First-principles data

Q: What does r2SCAN+rVV10 give for sudovikovite (platinum(IV) selenide)?
A: The shear modulus is 30.5 GPa, the Young's modulus is 74.8 GPa, the Poisson ratio is 0.23, the density is 9.23 g/cm³, the hydrostatic bulk modulus is 22.4 GPa and the universal anisotropy index is 7.0.
When PtSe2 (P-3m1) is measured, the density is 9.53 g/cm³.

Task: estimate the r²SCAN result for Ca2IrCuAl4 [Amm2].
Answer: shear modulus 46.1 GPa, Young's modulus 111 GPa, Poisson ratio 0.21, density 4.72 g/cm³, hydrostatic bulk modulus 59.7 GPa and universal anisotropy index 0.64

Task: estimate the r²SCAN result for LaY2Rh3 [P-3m1].
Answer: shear modulus 19.5 GPa, Young's modulus 55.1 GPa, Poisson ratio 0.41, density 8.25 g/cm³, hydrostatic bulk modulus 106 GPa and universal anisotropy index 0.37

Task: estimate the r²SCAN result for La₂MnIr₂ [Immm].
Answer: shear modulus 23.1 GPa, Young's modulus 64.3 GPa, Poisson ratio 0.39, density 10.7 g/cm³, hydrostatic bulk modulus 97.7 GPa and universal anisotropy index 1.1

Task: estimate the r²SCAN result for TiNbRu₂ [Fm-3m].
Answer: shear modulus 81.3 GPa, Young's modulus 219 GPa, Poisson ratio 0.35, density 9.42 g/cm³, hydrostatic bulk modulus 240 GPa and universal anisotropy index 0.02

Q: What does r²SCAN give for Zr₅O₂N₅ [Cm]?
A: The shear modulus is 124 GPa, the Young's modulus is 316 GPa, the Poisson ratio is 0.28, the density is 6.45 g/cm³, the hydrostatic bulk modulus is 234 GPa and the universal anisotropy index is 0.72.

Q: What does r²SCAN give for BaBi6O4(PO4)4 [P-1]?
A: The shear modulus is 35.9 GPa, the Young's modulus is 90.5 GPa, the Poisson ratio is 0.26, the density is 7.00 g/cm³, the hydrostatic bulk modulus is 62.3 GPa and the universal anisotropy index is 0.82.

Task: estimate the r²SCAN result for Pb₂VO₂F₅ [P-1].
Answer: shear modulus 18.1 GPa, Young's modulus 49.1 GPa, Poisson ratio 0.35, density 6.81 g/cm³, hydrostatic bulk modulus 54.2 GPa and universal anisotropy index 3.4

Q: What does r²SCAN give for DyMn₆Sn₆ [P6/mmm]?
A: The shear modulus is 49.6 GPa, the Young's modulus is 119 GPa, the Poisson ratio is 0.19, the density is 7.97 g/cm³, the hydrostatic bulk modulus is 63.5 GPa and the universal anisotropy index is 0.11.

Task: estimate the r²SCAN result for Ca₄PdAg₃ [P4/mmm].
Answer: shear modulus 19.3 GPa, Young's modulus 50.4 GPa, Poisson ratio 0.31, density 5.08 g/cm³, hydrostatic bulk modulus 44.2 GPa and universal anisotropy index 0.14

Q: What does r²SCAN give for Au₂Al₂Se₃S [C2]?
A: The shear modulus is 15.5 GPa, the Young's modulus is 40.1 GPa, the Poisson ratio is 0.30, the density is 6.30 g/cm³, the hydrostatic bulk modulus is 32.0 GPa and the universal anisotropy index is 2.5.

Task: estimate the r²SCAN result for Ca₃Al₂Si₃ [Cmcm].
Answer: shear modulus 34.4 GPa, Young's modulus 84.1 GPa, Poisson ratio 0.22, density 2.36 g/cm³, hydrostatic bulk modulus 49.5 GPa and universal anisotropy index 0.35

Q: What does r²SCAN give for CaCoOS [P6₃mc]?
A: The shear modulus is 37.3 GPa, the Young's modulus is 96.6 GPa, the Poisson ratio is 0.29, the density is 3.67 g/cm³, the hydrostatic bulk modulus is 76.9 GPa and the universal anisotropy index is 0.13.

Q: What does r²SCAN give for Ta₄Nb₄V [I4/mmm]?
A: The shear modulus is 50.1 GPa, the Young's modulus is 138 GPa, the Poisson ratio is 0.37, the density is 12 g/cm³, the hydrostatic bulk modulus is 179 GPa and the universal anisotropy index is 0.05.

Q: What does r²SCAN give for TaNbO4 [C2/m]?
A: The shear modulus is 63.8 GPa, the Young's modulus is 172 GPa, the Poisson ratio is 0.35, the density is 6.90 g/cm³, the hydrostatic bulk modulus is 186 GPa and the universal anisotropy index is 0.79.

Task: estimate the r²SCAN result for Y₃AuS₆ [P-1].
Answer: shear modulus 28.2 GPa, Young's modulus 74.9 GPa, Poisson ratio 0.33, density 4.72 g/cm³, hydrostatic bulk modulus 69.2 GPa and universal anisotropy index 1.0

Task: estimate the r2SCAN+rVV10 result for La₄Bi₂AsSe [P2/m].
Answer: shear modulus 35.8 GPa, Young's modulus 90.2 GPa, Poisson ratio 0.26, density 7.23 g/cm³, hydrostatic bulk modulus 62.6 GPa and universal anisotropy index 1.5

Q: What does r²SCAN give for NiAu₄Zn₅ [P4/mmm]?
A: The shear modulus is 25.1 GPa, the Young's modulus is 71.0 GPa, the Poisson ratio is 0.42, the density is 13.2 g/cm³, the hydrostatic bulk modulus is 141 GPa and the universal anisotropy index is 10.

Task: estimate the r2SCAN+U result for KFeMo2O8 [P-3m1].
Answer: shear modulus 23.7 GPa, Young's modulus 59.5 GPa, Poisson ratio 0.26, density 3.48 g/cm³, hydrostatic bulk modulus 33.6 GPa and universal anisotropy index 1.1
Measurements on KFeMo2O8 (P-3c1) find a density of 3.36 g/cm³ (directly measured density).

Task: estimate the r²SCAN result for MoPt2Ag [P4/mmm].
Answer: shear modulus 85.7 GPa, Young's modulus 226 GPa, Poisson ratio 0.32, density 15.7 g/cm³, hydrostatic bulk modulus 205 GPa and universal anisotropy index 0.31

Task: estimate the r2SCAN+rVV10 result for MnTa₂S₆ [C2/m].
Answer: shear modulus 29.8 GPa, Young's modulus 73.7 GPa, Poisson ratio 0.23, density 5.76 g/cm³, hydrostatic bulk modulus 32.4 GPa and universal anisotropy index 5.1

Q: What does r²SCAN give for SrLaMg₂Ru [P4/mmm]?
A: The shear modulus is 20.9 GPa, the Young's modulus is 53.8 GPa, the Poisson ratio is 0.29, the density is 4.24 g/cm³, the hydrostatic bulk modulus is 39.8 GPa and the universal anisotropy index is 2.0.

Task: estimate the r2SCAN+U result for V3BO6 [Pnma].
Answer: shear modulus 102 GPa, Young's modulus 262 GPa, Poisson ratio 0.28, density 4.46 g/cm³, hydrostatic bulk modulus 199 GPa and universal anisotropy index 0.08

Q: What does r²SCAN give for CaTi₄Se₈ [R-3m]?
A: The shear modulus is 25.8 GPa, the Young's modulus is 63.3 GPa, the Poisson ratio is 0.23, the density is 4.53 g/cm³, the hydrostatic bulk modulus is 35.4 GPa and the universal anisotropy index is 1.5.